{"compound": "gaseous Hf(NMe2)(OMe)", "system": "name: (dimethylamido)(methoxo)hafnium", "method": "ωB97M-V//ωB97X-D3(BJ)", "remark": "more diffuse functions might bind the anion more", "Hf-centred 5d character of the orbital holding the additional electron in the structurally relaxed anion [%]": 93, "fraction of the relaxed anion's excess-electron orbital outside the occupied free-atom shells [%]": 6, "r_rms (added-electron orbital, anion at its optimized geometry) [Å]": 1.8}
{"compound": "gaseous Hf(NMe2)2(OiPr)", "system": "name: bis(dimethylamido)(isopropoxo)hafnium", "method": "ωB97M-V//ωB97X-D3(BJ)", "Hf-centred 5d character of the orbital holding the additional electron in the structurally relaxed anion [%]": 44, "Hf-centred 6s character of the orbital holding the additional electron in the structurally relaxed anion [%]": 42, "fraction of the relaxed anion's excess-electron orbital outside the occupied free-atom shells [%]": 8, "r_rms (added-electron orbital, anion at its optimized geometry) [Å]": 2.4}
{"compound": "gaseous HfCpMe", "system": "name: (cyclopentadienyl)(methyl)hafnium", "method": "ωB97M-V//ωB97X-D3(BJ)", "Hf-centred 5d character of the orbital holding the additional electron in the structurally relaxed anion [%]": 76, "C-centred 2p character of the orbital holding the additional electron in the structurally relaxed anion [%]": 12, "Hf-centred 6s character of the orbital holding the additional electron in the structurally relaxed anion [%]": 7, "r_rms (added-electron orbital, anion at its optimized geometry) [Å]": 1.9}
{"compound": "gaseous HfCp(OH)3", "system": "name: (cyclopentadienyl)trihydroxohafnium", "method": "ωB97M-V//ωB97X-D3(BJ)", "remark": "the ion is at best metastable", "Hf-centred 5d character of the orbital holding the additional electron in the structurally relaxed anion [%]": 57, "Hf-centred 6s character of the orbital holding the additional electron in the structurally relaxed anion [%]": 28, "C-centred 2p character of the orbital holding the additional electron in the structurally relaxed anion [%]": 5, "O-centred 2p character of the orbital holding the additional electron in the structurally relaxed anion [%]": 4, "fraction of the relaxed anion's excess-electron orbital outside the occupied free-atom shells [%]": 5, "r_rms (added-electron orbital, anion at its optimized geometry) [Å]": 1.9}
{"compound": "gaseous HfCpH3", "system": "name: (cyclopentadienyl)trihydridohafnium", "method": "ωB97M-V//ωB97X-D3(BJ)", "Hf-centred 5d character of the orbital holding the additional electron in the structurally relaxed anion [%]": 69, "C-centred 2p character of the orbital holding the additional electron in the structurally relaxed anion [%]": 23, "fraction of the relaxed anion's excess-electron orbital outside the occupied free-atom shells [%]": 5, "r_rms (added-electron orbital, anion at its optimized geometry) [Å]": 1.9}
{"compound": "gaseous Hf(OEt)2", "system": "name: diethoxohafnium", "method": "ωB97M-V//ωB97X-D3(BJ)", "Hf-centred 5d character of the orbital holding the additional electron in the structurally relaxed anion [%]": 96, "r_rms (added-electron orbital, anion at its optimized geometry) [Å]": 1.6}
{"compound": "gaseous HfCl2(NEtMe)", "system": "name: dichloro(ethylmethylamido)hafnium", "method": "ωB97M-V//ωB97X-D3(BJ)", "Hf-centred 5d character of the orbital holding the additional electron in the structurally relaxed anion [%]": 48, "Hf-centred 6s character of the orbital holding the additional electron in the structurally relaxed anion [%]": 44, "fraction of the relaxed anion's excess-electron orbital outside the occupied free-atom shells [%]": 6, "r_rms (added-electron orbital, anion at its optimized geometry) [Å]": 2.1}
{"compound": "gaseous HfCp2(NH2)2", "system": "name: diamidobis(cyclopentadienyl)hafnium", "method": "ωB97M-V//ωB97X-D3(BJ)", "remark": "more diffuse functions might bind the anion more; the ion is at best metastable", "Hf-centred 5d character of the orbital holding the additional electron in the structurally relaxed anion [%]": 56, "C-centred 2p character of the orbital holding the additional electron in the structurally relaxed anion [%]": 27, "H-centred 1s character of the orbital holding the additional electron in the structurally relaxed anion [%]": 5, "fraction of the relaxed anion's excess-electron orbital outside the occupied free-atom shells [%]": 7, "r_rms (added-electron orbital, anion at its optimized geometry) [Å]": 2.1}